Al(CH3)2(N(CH3)2) adsorbed on Al-terminated D0₂₃-ZrAl3(110)
functional: rev-vdW-DF2
remark: some starts fell apart, so it may be short-lived
intramolecular C–N bond length of the adsorbed species: 1.48 angstrom

NbN (P-6m2), titanium diffusion by exchange with a vacancy, substituting for Nb, as a complex with a vacant Nb site
functional: PBEsol on r2SCAN geometries
remark: the same calculation in r2SCAN missed its lab check
Q at fixed vacancy concentration: 2.88 eV